MACE-MPA-0 (machine-learned potential) predicts that the neutral aluminum vacancy in Al3Ga2Mg3Pd in #157 (27-site supercell, all Δμ = 0 relative to the elemental phases) has a defect formation energy of 1.3 eV.
DFT-PBEsol predicts that a neutral silver antisite on the zinc site in Ag3LaZn2 in #191 (36-site supercell, all Δμ = 0 relative to the elemental phases) has a defect formation energy of 0.3 eV.
PET-MAD-S 1.6 (machine-learned potential) gives a neutral vanadium antisite on the molybdenum site in Mo2V3 in #166 (Mo-rich environment, 35 atoms per supercell) a defect formation energy of 0.5 eV.
vdW-DF-cx predicts that a neutral platinum antisite on the molybdenum site (site 5 of 5) in Mo8Pt3W in #10 (24-site supercell, all Δμ = 0 relative to the elemental phases) (remark: doubtful: it includes the strain energy of another functional's geometry) has a defect formation energy of -0.8 eV.